Computed values

When an unsupported 6-cation-layer (101) slab cleaved from ferroelectric o-ZrO<sub>2</sub> (Pca21) (c as the polar axis, unpassivated) is calculated with r2SCAN+rVV10 (remark: not checked against measurements; it may have no barrier to the lower form; only metastable; the k-mesh can miss a band edge), the IE (positive polar face) is 5.00 eV, the ionization energy of the negative polar surface is 6.48 eV, the electron affinity χ of the positively poled surface is 1.96 eV, the P− surface electron affinity is 3.44 eV and the calculated band gap (counting any surface states) is 3.04 eV.
We ran one-shot HSE06 on r2SCAN+rVV10 orbitals and geometries on an unsupported 5-cation-layer (111) slab cleaved from ferroelectric o-Hf<sub>0.5</sub>Zr<sub>0.5</sub>O<sub>2</sub> (Pca21) (c is the polar axis, cation planes alternate between Hf and Zr, added ion pairs (H⁺ on the negative surface, OH⁻ on the positive), 3 per 1×2 cell of 91 Å²) (remark: this method missed its lab check; sensitive to the arrangement of H; the k-mesh can miss a band edge) and found that its ionisation energy from the bulk band edge (polarisation's positive face) is 7.35 eV and its ionization energy from the bulk VBM at the negative polar surface is 6.56 eV.
When a Pbcn HfO<sub>2</sub> (111) slab in vacuum (5 cation layers) (indexed in a 4.9 × 5.7 × 5.2 Å basis, double-sided H<sub>2</sub>O adsorption, 4 per side per 48 Å² cell) is calculated with r2SCAN+rVV10 (remark: not checked against measurements; some molecules are loosely bound and turn easily; sensitive to the arrangement of H; the k-mesh can miss a band edge), the ionisation potential referenced to the higher of the two faces' vacuum levels is 7.27 eV, the surface ionization potential on the side where the vacuum level lies lower is 6.85 eV, the depth of the conduction band minimum below the higher of the two surface vacuum levels is 1.90 eV, the electron affinity of the surface with the lower vacuum level is 1.48 eV and the calculated band gap (counting any surface states) is 5.37 eV.